DFT results

- 1T-TaS2 (space group P-3m1), O substituting for S, 12.5% O: SCAN+rVV10 DOS near EF (about ±0.4 eV) 0.437 states/eV per atom